Q: What does r²SCAN, by a search for non-collinear orders give for Ca5Ir3O12 (P-62m)?
A: The total magnetic moment allowing for noncollinear order is 1.67 μB per formula unit.

Q: What does r²SCAN, by a search for non-collinear orders give for La4Ir6O19 (I23, no. 197)?
A: The total magnetic moment allowing for noncollinear order is 2.00 μB per formula unit.

Task: estimate the r²SCAN+U, by a search for non-collinear orders result for β-FeMoO4 (C2/m).
Answer: total magnetic moment allowing for noncollinear order 0.00 μB per formula unit

Task: estimate the r²SCAN, by a search for non-collinear orders result for orthorhombic YNiO3.
Answer: total magnetic moment allowing for noncollinear order 1.00 μB per formula unit

Q: What does r²SCAN+U, by a search for non-collinear orders give for FeIrO4 (I4_1md, no. 109)?
A: The total magnetic moment allowing for noncollinear order is 0.00 μB per formula unit.

Task: estimate the r²SCAN+U, by a search for non-collinear orders result for Bi5Fe2O12 (C2/m, no. 12).
Answer: total magnetic moment allowing for noncollinear order 9.00 μB per formula unit

Q: What does r²SCAN, by a search for non-collinear orders give for orthoferrite SmFeO3 (remark: 4f moments left out)?
A: The total magnetic moment allowing for noncollinear order is 0.00 μB per formula unit.